Calculated properties

revPBE predicts that indium aluminum oxide (InAlO3) (R32) (remark: doubtful) has a direction-averaged hole mass m_h (harmonic mean) of 5.328 m0. GGA-PBE gives rutile-type F2Fe (under biaxial strain of -1% in the (001) plane) (remark: doubtful: it relaxed to a cell whose proportions differ from the given one's by over 8%) a maximum local spin moment of 3.512 μB, a strain-induced change in total energy of 1.294 meV/atom and a mean in-plane normal stress in the tension-positive convention of -1.170 GPa. Experiment gives unstrained F2Fe (P42/mnm) an ordered moment of 4 μB (for Fe, 23 K).